Formula	Symmetry	System	Theory	Result
IrNi3Si8	R-3m	+1.2% biaxial strain in the (0001) plane	PET-MAD-S 1.6 (machine-learned potential)	strain energy 2.638 meV atom⁻¹; average in-plane normal stress (+ tensile, − compressive) 2.458 GPa
ZnSnO3	R32	-2.4% biaxial strain parallel to (0001)	rigid-ion Morse (force field)	atomic volume 10.8 Å^3/atom
Cd3SeTe2	P3m1	-	PBEsol+D3(BJ)	atomic volume 30.7 Å^3/atom
ordered Sn0.5Si0.5O2	C2/m	-	DFT (PBEsol)	atomic volume 10.0 Å^3/atom